1. ScLa in P-3m1, #164: r2SCAN density of electronic states g(E) within roughly 0.2 eV on either side of the Fermi level 1.502 states/eV per atom, mean Fermi velocity ⟨vF⟩ 2.144 10⁵ m/s, Drude ħω_p (rms average over x, y and z) 3.361 eV, ab-plane unscreened plasma frequency 3.505 eV, c-axis Drude plasma frequency 3.052 eV, direction-averaged ρλ 14.11 10⁻¹⁶ Ω m²
2. La2CF2 in P-3m1, #164: PBEsol (remark: doubtful) one-third of the trace of the high-frequency dielectric tensor 7.796, κl,avg (300 K) 2.446 W m-1 K-1, in-plane (⊥ c) lattice thermal conductivity at 300 K 2.711 W m-1 K-1, κL,c(300 K) 1.914 W m-1 K-1, κl,avg (300 K, no isotope scattering) 2.446 W m-1 K-1, static refractive index n(0) averaged over directions 2.792